Crystal & System & Theory & Remark & Gibbs energy rise at 25 °C (between the two points that set ωB97M-V's barrier) [kJ/mol] \\
\hline
Ge–Ge bond scission by HF2⁻ in water for the germanium model cluster GeH2(GeH3)–GeH3 & adduct-free direct pathway, 1 M etchant, 2 added explicit waters & B3LYP-D4/C-PCM & this method missed its lab check; a lower path may exist; ωB97M-V's barriers for Ge and SiGe are far above those from measured etch rates & 160.2 \\
the aqueous oxidation of the Ge-Si bond of GeH3-SiH3 (a cluster model of SiGe) by H2O2 with HCl & 3 further explicit waters, etchant at 1 mol/L, its parts already together, one-step oxidation & B3LYP-D4/C-PCM & this method missed its lab check; ωB97M-V's barriers for Ge and SiGe are far above those from measured etch rates & 132.3 \\
Si–Ge bond cleavage in SiH2(GeH3)-GeH3 (a cluster model of SiGe) by HF in aqueous solution & 6 extra explicit H2O, [etchant] = 1 M, associative pathway & B3LYP-D4/C-PCM & this method missed its lab check; rough, as its top isn't a saddle; ωB97M-V's barriers for Ge and SiGe are far above those from measured etch rates & 110.8 \\
bond-cleaving attack of HF, accompanied by H3PO4, on the Si–N bond of the Si3N4 cluster model Si(OH)3-NHSi(OH)3 in water & reactants plus 3 explicit H2O, preformed etchant complex conc. 1 M, associative mechanism & B3LYP-D4/C-PCM & this method missed its lab check; rough, as its top isn't a saddle; ωB97M-V's Si-N barriers are far below those from measured etch rates & -1.7 \\
aqueous cleavage of the Si-Sb bond of SiF3-SbH2 (a cluster model of antimony-doped silicon) by HF & 3 extra explicit H2O, [etchant] = 1 M, associative pathway & B3LYP-D4/C-PCM & this method missed its lab check & 80.7 \\
the aqueous cleavage of the Si-O bond of Si(OH)3-OSi(OSiH3)3 (a cluster model of SiO2) by HF with H3O⁺ & 3 further explicit waters, etchant at 1 mol/L, its parts already together, associative path & B3LYP-D4/C-PCM & this method missed its lab check & 58.0 \\
HF-induced B–O bond rupture in aqueous solution for the borosilicate glass model B(OH)2-OSi(OH)3 & with 1 more explicit water and 1 M etchant, adduct-forming associative path & B3LYP-D4/C-PCM & this method missed its lab check & 69.4 \\
Ge–O bond cleavage in Ge(OH)3-OGe(OH)3 (a cluster model of GeO2) by H3PO4 in aqueous solution & without additional explicit water molecules, etchant 1 mol L⁻¹, associative route & B3LYP-D4/C-PCM & this method missed its lab check & 52.0 \\
Si–O bond scission in Si(CH3)(OH)2-OSiH3, a molecular model of low-k organosilicate glass, via acidic hydrolysis with H3O⁺ in water & 6 extra explicit H2O, [etchant] = 1 M, associative pathway & B3LYP-D4/C-PCM & this method missed its lab check; probably too high, as the hydronium must stay beside the bond & 83.3 \\
aqueous cleavage of the Si-O bond of SiH(SiH3)2-OH (a cluster model of silicon) by OH⁻ & 3 extra explicit H2O, [etchant] = 1 M, associative pathway & B3LYP-D4/C-PCM & this method missed its lab check & 59.7 \\
the aqueous oxidation of the Ge-Si bond of GeH3-SiH3 (a cluster model of SiGe) by H2O2 with HF & 3 further explicit waters, etchant at 1 mol/L, its parts already together, multistep oxidation & B3LYP-D4/C-PCM & this method missed its lab check; ωB97M-V's barriers for Ge and SiGe are far above those from measured etch rates & 122.0 \\
reaction of the OH⁻ anion with Cd(OH)(H2O)2–SH (model compound for CdS) that cleaves the Cd–S linkage in water & 1 M etchant, +3 explicit H2O, hydrolytic cleavage & B3LYP-D4/C-PCM & this method missed its lab check; the metal has fewer neighbors than in many solids, so may react far more easily than its film; the metal may hold too few waters; ωB97M-V's barriers on metals are below measured ones & 64.9 \\